- CSi9 [I-4m2], neutral Li interstitial, 50-atom cell: GFN1-xTB (tight binding) mean density of states in a window of roughly ±0.4 eV centred on EF 0.109 states/eV per atom
- In2MnFeO6 [P-6m2, hexagonal]: DFT (PBE) (remark: not the ground state) mean density of states in a window of roughly ±0.4 eV centred on EF 0.201 states/eV per atom, degree of spin polarisation around EF -10.34 %, maximum site-projected spin moment 3.654 Bohr magnetons
- HfZr2AlC4 [Pmmm], Nb substituting for Zr, 25% Nb: LDA (VWN) mean density of states in a window of roughly ±0.4 eV centred on EF 0.291 states/eV per atom
- TaNbRu3Co3 [P4mm]: WC mean density of states in a window of roughly ±0.4 eV centred on EF 1.148 states/eV per atom
- NbMo3S8 [P-6m2, hexagonal], neutral H interstitial defect (H_i), 36-atom cell: PBE+D3(BJ) mean density of states in a window of roughly ±0.4 eV centred on EF 0.303 states/eV per atom
- PtPd2NiSi2 [P-4m2, tetragonal], Au substituting for Pt (Au_Pt), 1 in 4: DFT (PBE) mean density of states in a window of roughly ±0.4 eV centred on EF 0.455 states/eV per atom
- Ti2NbN3 [I4/mmm], Sn substituting for Nb, 1 in 5: PBE+rVV10L mean density of states in a window of roughly ±0.4 eV centred on EF 0.436 states/eV per atom
- PtSeTe [P3m1, trigonal], neutral Te-on-Pt antisite (Te_Pt), 27-atom cell: DFT (PBEsol) mean density of states in a window of roughly ±0.4 eV centred on EF 0.391 states/eV per atom
- NbWTa2S6Se2 [Pm, monoclinic]: DFT (PBEsol) mean density of states in a window of roughly ±0.4 eV centred on EF 0.519 states/eV per atom
- LaMg4Si3 [P4/mmm]: DFT (PBEsol) mean density of states in a window of roughly ±0.4 eV centred on EF 0.317 states/eV per atom
- Ag11CuSn4 [Fmm2, orthorhombic]: DFT (r2SCAN) mean density of states in a window of roughly ±0.4 eV centred on EF 0.257 states/eV per atom
- MoWGe2Si2 [I41md, tetragonal]: DFT (PBE) mean density of states in a window of roughly ±0.4 eV centred on EF 0.179 states/eV per atom
- B5N3As2 [R3m, rhombohedral], neutral B-on-As antisite (B_As) (site 2 of 2), 40-atom cell: AM05 mean density of states in a window of roughly ±0.4 eV centred on EF 0.057 states/eV per atom
- Ti4Nb3Al9 [P4/mmm], Zr substituting for Ti (site 3 of 3), 1 in 8: WC mean density of states in a window of roughly ±0.4 eV centred on EF 0.637 states/eV per atom
- Ti2CuAl [Cmmm, orthorhombic]: rSCAN mean density of states in a window of roughly ±0.4 eV centred on EF 0.902 states/eV per atom
- CuIn2Al3O8 [P1], Sn substituting for In (site 2 of 2), 1 in 4: DFT (r2SCAN) mean density of states in a window of roughly ±0.4 eV centred on EF 0.048 states/eV per atom
- cubic Ti2C: DFT-LDA mean density of states in a window of roughly ±0.4 eV centred on EF 0.550 states/eV per atom
- hcp Co [P63/mmc, hexagonal], substitutional Mn atom (Mn_Co), 1 in 36: DFT (PBEsol) mean density of states in a window of roughly ±0.4 eV centred on EF 1.060 states/eV per atom, degree of spin polarisation around EF -36.28 %, maximum site-projected spin moment 2.283 Bohr magnetons
- IrRu [C2/m]: DFT (PBE) mean density of states in a window of roughly ±0.4 eV centred on EF 0.912 states/eV per atom
- Ta2Si [Fm-3m]: DFT (r2SCAN) mean density of states in a window of roughly ±0.4 eV centred on EF 0.577 states/eV per atom
- In3GaN2As2 [P-4m2, tetragonal]: PBE+D3 mean density of states in a window of roughly ±0.4 eV centred on EF 0.168 states/eV per atom
- HfTaC2 [R-3m, rhombohedral], neutral Ta-on-Hf antisite (Ta_Hf), 28-atom cell: DFT-LDA mean density of states in a window of roughly ±0.4 eV centred on EF 0.271 states/eV per atom
- MoGeSi [I4mm], neutral Ge-on-Si antisite, 27-atom cell: DFT-LDA mean density of states in a window of roughly ±0.4 eV centred on EF 0.186 states/eV per atom
- θ-TaN: BLYP mean density of states in a window of roughly ±0.4 eV centred on EF 0.059 states/eV per atom
- Ba2Pb2Zr3NbO12 [I4mm]: RPBE (remark: doubtful) mean density of states in a window of roughly ±0.4 eV centred on EF 0.182 states/eV per atom
- LaYAl4 [F-43m], Zr substituting for La, 1 in 4: SCAN mean density of states in a window of roughly ±0.4 eV centred on EF 0.496 states/eV per atom
- CuAl2-type CrSb2(101) surface [I4/mcm, tetragonal], 4.2 Å film: DFT (PBEsol) mean density of states in a window of roughly ±0.4 eV centred on EF 0.596 states/eV per atom, degree of spin polarisation around EF 29.69 %, maximum site-projected spin moment 3.527 Bohr magnetons
- Au3Cu3Sn2 [Amm2, orthorhombic], Ag substituting for Au (Ag_Au) (site 2 of 2), 16.7% Ag: DFT (r2SCAN) mean density of states in a window of roughly ±0.4 eV centred on EF 0.273 states/eV per atom
- HfSeTe [P3m1], Bi substituting for Se, 1 in 9: PBE+D3(BJ) mean density of states in a window of roughly ±0.4 eV centred on EF 0.297 states/eV per atom
- MnNiP [P-62m], As substituting for P (next to 6 Mn and 3 Ni), 1 in 9: DFT (PBEsol) mean density of states in a window of roughly ±0.4 eV centred on EF 0.648 states/eV per atom, degree of spin polarisation around EF -47.93 %, cell spin magnetic moment 20.21 Bohr magnetons, maximum site-projected spin moment 2.226 Bohr magnetons
- RuIr3O8 [Cmmm, orthorhombic]: DFT (PBE) mean density of states in a window of roughly ±0.4 eV centred on EF 0.490 states/eV per atom
- TaWS2Se2 [P-6m2, hexagonal], neutral Li interstitial defect (Li_i), 24-atom cell: DFT-LDA mean density of states in a window of roughly ±0.4 eV centred on EF 0.329 states/eV per atom